compound, space group, case, functional, remark, result
Ta₄Mn, I4/m, "(110)-oriented surface, 15.3 Å slab", HSE06, doubtful: it includes the strain energy of another functional's geometry, surface energy 2.9 J/m²
LaOH, R3̄m, "neutral V_H center, 24-atom simulation cell, with respect to the elemental phases", r²SCAN, -, defect formation energy 1.3 eV